DFT results

Q: What does r2SCAN (VASP) give for As on Ga's site at the intrinsic stacking fault on (111) in GaAs (F-43m) (charge 0)?
A: The net atomic charge of As from Bader analysis, site nearest the fault plane is 0.2 e, the minimum As–As separation at the site nearest the fault is 2.604 Å, the distance of the As atom from its nominal position when occupying the site nearest the fault plane is 0.02 Å, the Bader charge of As far from the fault is 0.2 e, the shortest As–As neighbour distance d_min at a site remote from the fault is 2.596 Å and the off-center displacement of As far from the fault is 0.00 Å.